Computed values

crystal  space group  case  functional  remark  result
molybdenum phosphide (MoP)  P-6m2  freestanding 1.68 nm thick membrane with (10-10) surface orientation, made, 12 atomic layers, unlike faces with the top one P-terminated, 300 K, current along [0001]  PBEsol on rescaled r2SCAN geometries  not checked against measurements  ballistic conductance per unit width for a Fermi level shift of -0.2 eV 12.6 G₀/nm; ballistic conductance per unit width for a Fermi level shift of -0.1 eV 13.1 G₀/nm; ballistic conductance per unit width for a Fermi level shift of +0.1 eV 11.3 G₀/nm; ballistic conductance per unit width for a Fermi level shift of +0.2 eV 11.3 G₀/nm
zincblende gallium arsenide  -  O_As, charge +1, no free-carrier scattering, 1e20 defects/cm³  r2SCAN + T-matrix and Boltzmann transport  this method missed its lab check on dopants that give free carriers; the defect's scattering is probably a little low  defect contribution to the mean phonon scattering rate at 0.5 THz 0.090 ns⁻¹; defect contribution to the mean phonon scattering rate at 1 THz 2.0 ns⁻¹; defect contribution to the mean phonon scattering rate at 1.5 THz 22 ns⁻¹; defect contribution to the mean phonon scattering rate at 2 THz 50 ns⁻¹; defect contribution to the mean phonon scattering rate at 3 THz 75 ns⁻¹; defect contribution to the mean phonon scattering rate at 4 THz 11 ns⁻¹
dissociative electron capture by gaseous GaF3(C2H4) to form the GaF3⁻ anion and neutral C2H4  -  -  r2SCAN-D4//ωB97X-D3(BJ)  not checked against measurements  0 K thermochemical limit for the reaction -1.17 eV
IGZO (InGaZnO4)  P2/m  Va_Zn, Ga and Zn ordered in rows, charge -1, spin 1/2, about Cs symmetry, nucleus: In with 6 O at 2.14 to 2.21 Å, 3.98 Å from the atom with the most spin  DD-PBE0 on HSE06 geometries  this charge is never the stable one  quadrupolar coupling constant CQ of ¹¹⁵In 154 MHz; spin density integrated over the atom's Voronoi cell 0.000 electrons
monoclinic ZrO2 (P21/c) alloyed with Gd and Ta at 6.25% and 6.25% of the metal sites, respectively  -  stress-free, one quasi-random Zr28Gd2Ta2O64 cell  GGA-PBEsol  not checked against measurements  total energy relative to the ferroelectric orthorhombic phase (Pca21) -44.5 meV per formula unit
ScAl7N8  Cm  Na on Al's site, an ordered alloy, on the 2a site with 4 N neighbours at a mean 1.91 Å, with the pure elements as reservoirs  rev-vdW-DF2 with HSE06 band edges  a lower state may be missing; not converged with the cell's size; not checked against measurements  formation energy for EF in the middle of the band gap 4.91 eV; equilibrium charge state for a mid-gap Fermi level -2 e
the gas-phase reaction ScCp2H → ScCp2 + H  -  -  CCSD(T)//PBE0-D3(BJ)  not checked against measurements  BDE at 298 K 296.5 kJ/mol
reaction Rh(acac)(CO)2(g) → Rh(s) + 13/4 C(s) + 2 CO2(g) + 7/4 CH4(g)  -  acac: acetylacetonate  RPBE//rev-vdW-DF2  this method missed its lab check, putting depositions too far uphill  electronic energy of reaction -2.20 eV; reaction Gibbs energy at 200 °C with all gaseous species at partial pressures of 1 bar -3.80 eV; reaction Gibbs energy at 300 °C with all gaseous species at partial pressures of 1 bar -4.10 eV; reaction Gibbs energy at 400 °C with all gaseous species at partial pressures of 1 bar -4.40 eV
amorphous ternary oxide containing indium and zinc in a mole ratio of 1 to 3  -  Zn atom (bonded to 5 O at 1.91 to 2.40 Å), defect-free, quenched sample 4  r2SCAN with semicore states  such values missed their lab check; a learned potential made the glass  C_Q (e²qQ/h) of ⁶⁷Zn -24.6 MHz
the gas-phase dissociative electron attachment e⁻ + CF3COOH → CF3⁻ + HOCO  -  parent molecule: trifluoroacetic acid  ωB97M-V//ωB97X-D3(BJ)  not checked against measurements  0 K thermochemical limit for the reaction 2.10 eV
2,2,6,6-tetramethyl-3,5-heptanedione (enol) adsorbed on Mo(110), with half a layer of O in threefold hollows (2×1)  -  coverage 0.55 per nm², intact  r2SCAN+rVV10  not checked against measurements; at best metastable, as a reacted form is lower in r2SCAN+rVV10  adsorption energy, defined as E(adsorbate/surface) − E(surface) − E(free adsorbate) -1.32 eV
F/Si0.5Ge0.5(100)-(2×1) at a coverage of one F on each dimer atom  -  etch step (*Ge)(*GeF)(*Si)SiF + HF(g) → (*GeF)(*Si)SiF2 + *GeH (HF breaking the Si-Ge back bond), at the Si that starts bonded to F at 1.59, Si at 2.35, Ge at 2.39 and Ge at 2.47 Å, whose 2.39 Å bond breaks, 1.22 nm² cell  HSE06-D3(BJ)//r2SCAN+rVV10  r2SCAN+rVV10 missed its lab check on barriers; one random arrangement of the alloy  intrinsic activation barrier (referenced to the adsorbed reactants) 1.66 eV; transition-state energy minus the sum of the isolated reactant energies 1.20 eV; backward barrier 1.63 eV
fragmentation of surface-bound SiH3SiH2 into surface-bound SiH3 and SiH2 on CoSi(100) with Co/Si termination and a pre-existing Si adlayer of 12.8 atoms nm⁻²  -  1.17 nm² cell  RPBE//rev-vdW-DF2  not checked against measurements  energy of reaction with all species adsorbed separately -0.22 eV
amorphous indium gallium zinc oxide with an atomic ratio of In:Ga:Zn = 4:1:1  -  O atom (bonded to 3 In and 1 Zn; 3.00 Å from the defect) at an O vacancy (charge +2; the missing O was bonded to 3 In and 1 Ga; nearest metals Ga at 2.1 Å, In at 2.5 Å, In at 2.5 Å, In at 2.6 Å and Zn at 2.8 Å)  LAK on r2SCAN geometries  such values missed their lab check; a learned potential made the glass  C_Q(¹⁷O) 2.67 MHz
diamond-cubic germanium  Fd-3m  C_Ge-Va_Ge complex, net spin 1 μB at charge -1 and 2 μB at charge -2  HSE  the spin is unsure; depends on the cell's size; such values missed their lab check  free-to-bound emission linewidth at 0 K (electron capture in charge state -1) 0.08 eV; emission FWHM at 0 K for hole capture in charge state -2 0.05 eV
Pca2₁ ZrO2 with 6.25% Al on cation sites, compensated by vacancies on 1.56% of O sites  -  (001) film at 0% biaxial strain, one quasi-random Zr30Al2O63 cell, single domain, axis 1 the long one and 3 along the polarization as counted from fluorite  GGA-PBEsol  not checked against measurements  piezoelectric stress constant e33 -1.40 C m⁻²; piezoelectric stress constant e31 -1.20 C m⁻²; piezoelectric stress constant e32 -2.07 C m⁻²; piezoelectric stress constant e15 -0.23 C m⁻²; piezoelectric stress constant e24 1.13 C m⁻²